Simulation summary

the reaction Mo(CH2CHCH2)Cp(CO)2* → MoCp(CO)2* + CH2CHCH2* on Mo(321) by harmonic transition-state theory on RPBE//rev-vdW-DF2 (remark: DFT didn't follow the whole path) → common logarithm of the rate constant of the back reaction in s⁻¹ per site, at 300 °C and unit coverages -8.0